Task: estimate the HISS+SOC result for the Zn2CuTa (110) surface (P4mm, No. 99) (5.9 Å thick film).
Answer: work function 4.35 eV

Task: estimate the vdW-DF-cx result for the Ir2Hf2Ca (100) surface (I4/mmm, No. 139) (8.8 Å thick film) (remark: doubtful).
Answer: work function 2.99 eV

Q: What does optB88-vdW give for the (100) surface of TiTa2Si2 (P4/mbm) (6.6 Å film)?
A: The work function is 4.50 eV.

Q: What does DFT-LDA give for a slab cut parallel to the (110) plane of GaZn2Y3 (~8 Å thick)?
A: The work function is 3.82 eV.

Q: What does HSE06 hybrid DFT give for the (110) surface of FePd2Zn (P4/mmm) (3.9 Å film)?
A: The work function is 4.37 eV.

Task: estimate the r2SCAN meta-GGA result for the AlTi2O5 (001) surface (Cmcm, No. 63) (14.5 Å thick film).
Answer: work function 3.17 eV

Q: What does r2SCAN+D4 give for the ZnCu4La5 (110) surface (P4/mmm, No. 123) (10.2 Å thick film)?
A: The work function is 2.80 eV.

Q: What does DFT-LDA give for a sheet of VSe5 (Cmcm) (2 layers)?
A: The work function is 4.61 eV.